{"formula": "CuPt-ordered InAlP2", "sg": "R3m", "case": "(11-20) surface, 10.1 Å film", "xc": "LDA", "ionization energy [eV]": 5.56}
{"formula": "tetradymite-type Sb2SeTe2", "sg": "R-3m", "case": "sheet, 1 layer", "xc": "HSE03", "ionization energy [eV]": 5.07}
{"formula": "ordered Ge0.5Si0.5O2", "sg": "Pc", "case": "(0 1 0) facet, 7.1 Å thin film", "xc": "PBE", "ionization energy [eV]": 7.98}
{"formula": "GeSc2SeTe3", "sg": "Imm2", "case": "(0 1 0) facet, 5.7 Å thin film", "xc": "HSEsol", "ionization energy [eV]": 4.85}
{"formula": "6H-ZnS", "case": "(10-10) facet, 4.4 Å thin film", "lab value": "ZnS (phase not stated): ionisation energy 7.5 eV (photothreshold)", "xc": "LDA", "ionization energy [eV]": 4.94}
{"formula": "Sn3GeS4", "case": "sheet", "xc": "PBE", "remark": "doubtful", "ionization energy [eV]": 4.82}
{"formula": "SiSn", "sg": "P63mc", "case": "(10-10) surface, 11.1 Å film, hydrogen-capped", "xc": "PBEsol", "ionization energy [eV]": 4.45}
{"formula": "MoSSe", "sg": "Cm", "case": "free-standing 2D crystal, 1-layer-thick film", "xc": "vdW-DF", "ionization energy [eV]": 5.81}